DFT results

| formula | case | method | remark | difference of the Zr 3d binding energy from that of gaseous ZrF4 (the solid's counted from the Fermi level, and the gas's from the vacuum level) [eV] |
|---|---|---|---|---|
| amorphous ZrO2 capacitor with TiN(001) electrodes and 5.2 excess O atoms per nm² | Zr atom (bonded to 6 O at 1.91 to 2.21 Å; 3.2 Å into the amorphous ZrO2 from the electrode's outer plane) in a stack | PBEsol ΔSCF on r2SCAN geometries | atoms' shifts narrowly missed their lab check; one small model of the interface; the oxide's binding energies are probably too high | -9.59 |
| amorphous ZrO2 between Pt(111) electrodes | Zr atom (bonded to 6 O at 2.04 to 2.45 Å and 1 Pt at 2.81 Å; 2.8 Å into the amorphous ZrO2 from the electrode's outer plane) in a stack | LAK ΔSCF on r2SCAN geometries | atoms' shifts narrowly missed their lab check; one small model of the interface; the oxide's binding energies are probably too high | -9.64 |